DFT results

We ran ωB97M-V//ωB97X-D3(BJ) on the gas-phase dissociation CH2NMe2⁺ → NMe2 + CH2⁺ (parent molecule: dimethylaminomethyl radical) (remark: not checked against measurements) and found that its energy of dissociation at 0 K is 8.89 eV.